Si_Al in AlGeKO4 [P31c, No. 159] (16.7% Si doping) was studied in DFT-PBEsol, where its a equals 5.263 Å, its cell parameter along the c axis equals 8.976 Å, its doped-site bond distance d_avg, averaged over the 4 nearest neighbours equals 1.639 Å and its lattice volume change on a per-atom basis equals -0.002 %.

Within DFT (LDA), Ag2Au2PdSb [P-4m2, No. 115] is found to have an a of 4.117 Å and a cell parameter along the c axis of 7.057 Å.